compound & space group & system & functional & remark & result \\
\hline
AlAs & Imm2 & Sn substituting for Al, under -1.5% of biaxial strain in the (110) plane, 1 in 16 & DFT-PBEsol & doubtful & net spin moment of the cell 0.401 μB; largest spin moment on one atom 0.045 μB \\
cubic SrHg(110) & Pm$\bar{3}$m, No. 221 & 5.7 Å film & RPBE & - & density of states within about 0.2 eV of the Fermi level 0.443 states/eV per atom \\
hexagonal HfSe$_{2}$ & P6$_{3}$/mmc, No. 194 & free-standing 2D crystal, 1 layer & DFT (LDA) & - & ionization energy 6.52 eV \\
MgBe3O4 & P3m1 & - & DFT-PBE & - & lattice constant a 2.864 Å; lattice constant c 9.314 Å; density 2.894 g/cm³; mean distance to the nearest neighbour 1.665 Å; shortest distance between two atoms 1.613 Å \\
tetragonal ZrCuSiP(100) & P4/nmm, No. 129 & 5.3 Å film & DFT (r2SCAN) & - & work function 4.67 eV \\
rhombohedral CuCrS$_{2}$ & R3m, No. 160 & substitutional Pd impurity at the Cu site ($\mathrm{Pd_{Cu}}$), 1 in 7 & LAK & - & net spin moment of the cell 20 μB; largest spin moment on one atom 3.090 μB \\
tetragonal Cd$_{2}$SSe(100) & P4/nmm, No. 129 & 8.0 Å film & DFT-PBEsol & - & electron affinity 4.63 eV \\
monoclinic InGa$_{5}$P$_{3}$As$_{3}$ & Pm, No. 6 & - & DFT-PBEsol & - & lattice constant a 6.892 Å; lattice constant b 3.974 Å; lattice constant c 9.734 Å \\
Ir$_{3}$RhAs$_{4}$I$_{4}$ & - & free-standing 2D crystal & DFT (LDA) & doubtful: it includes the strain energy of another functional's geometry & energy of mixing from RhAsI and IrAsI as such sheets -6.726 meV/atom \\
WSiC2 & P63mc & - & DFT (r2SCAN) & - & density of states within about 0.4 eV of the Fermi level 0.356 states/eV per atom \\
monoclinic RuNiPtAl$_{3}$ & C2/m, No. 12 & - & PET-OMat-S (machine-learned potential) & - & transverse speed of sound in a polycrystal 2.785 km/s; elastic Debye temperature 391.1 K \\
monoclinic InGaAlP$_{3}$(010) & Cm, No. 8 & 6.0 Å film & PBE0@PBE & - & calculated band gap 2.02 eV \\